{"formula": "In2GaAs2Sb(010) surface", "sg": "Imm2, no. 44", "case": "slab thickness = 6.4 Å", "xc": "DFT (LDA)", "EA [eV]": 4.43}
{"formula": "ordered GeS0.25Se0.75", "sg": "Pm, no. 6", "case": "Al atom occupying a Ge lattice site (Al_Ge) (site 3 of 4), site fraction 1/16", "xc": "rev-vdW-DF2", "remark": "doubtful", "total spin magnetic moment of the cell [μ_B]": 0.109, "largest single-site spin moment (m_max) [μ_B]": 0.014}
{"formula": "SrCdZnAs2", "sg": "P3m1", "case": "(11-20) surface, 4.3 Å film", "xc": "DFT-PBE", "ionization potential (IP) [eV]": 4.34}
{"formula": "ordered YTa0.5Nb0.5O4", "sg": "C2, no. 5", "case": "neutral missing Y atom (v_Y) (site 1 of 2), supercell of 24 atoms", "xc": "DFT-PBE", "remark": "doubtful: the cell isn't fully relaxed", "total spin magnetic moment of the cell [μ_B]": 2.998, "largest single-site spin moment (m_max) [μ_B]": 0.454}
{"formula": "ordered Ba0.5Sr0.5HfO3", "sg": "Cmmm, no. 65", "xc": "DFT-PBE", "mean bond length at the Ba site for 8-fold coordination [Å]": 2.869}
{"formula": "ordered Sn0.5Ge0.25Si0.25O2", "sg": "Cmm2, no. 35", "case": "neutral missing Sn atom (v_Sn) (site 1 of 2), supercell of 24 atoms", "xc": "DFT-PBEsol", "calculated largest eigenvalue gap in the neighborhood of the Fermi level [eV]": 1.601, "calculated E_gap (HOMO-LUMO) [eV]": 0.000}
{"formula": "TaIrSi", "sg": "Pnma", "case": "(010) surface, 5.7 Å film", "xc": "optB88-vdW", "density of states within about 0.2 eV of the Fermi energy [states/eV per atom]": 0.668}
{"formula": "ordered Hf0.5Ti0.25Zr0.25O2", "sg": "P-42m, no. 111", "xc": "LAK", "remark": "doubtful: it includes the strain energy of another functional's geometry", "E_form [eV atom⁻¹]": -3.74}